| Compound | Space group | Case | Functional | Remark | ¹⁸³W Fermi contact coupling a_iso [MHz] |
|---|---|---|---|---|---|
| ordered Hf0.5Zr0.5O2 | No. 7 | lanthanum–tungsten defect pair (La_Zr–W_Hf), polar orthorhombic phase, Hf and Zr in alternate (001) planes, charge 0, spin 1/2, about C1 symmetry, nucleus: W with 7 O at 1.85 to 2.28 Å, part of the defect and with the most spin | HSE | transition-metal guests' couplings missed their lab check; much of the isotropic part may be the PAW potential's error; the PAW potential made test molecules' isotropic parts too large; the orbital term is left out, and may be large; the isotropic part lacks core polarization; in a test radical the isotropic part was over 25% off the all-electron value | -179 |